{"compound": "tetragonal Ti₂NiH₂", "space_group": "I4/mmm", "method": "MS-PBEl", "DOS near E_F (about ±0.2 eV) [states/eV per atom]": 0.883}
{"compound": "V2W2CN3", "space_group": "Pmm2", "method": "HSE06", "DOS near E_F (about ±0.2 eV) [states/eV per atom]": 0.222}
{"compound": "tetragonal Ag₂ZnSn", "space_group": "I4̄m2", "method": "GGA-PBEsol", "DOS near E_F (about ±0.2 eV) [states/eV per atom]": 0.330, "average Fermi velocity [10⁵ m/s]": 10.56, "G_Hill [GPa]": 10.28, "Hill-averaged Young's modulus [GPa]": 29.72, "elastic stiffness c11 [GPa]": 115.9, "elastic stiffness c12 [GPa]": 82.97}
{"compound": "tetragonal Hf₄RhIn", "space_group": "P4/mmm", "method": "LDA", "DOS near E_F (about ±0.2 eV) [states/eV per atom]": 0.681}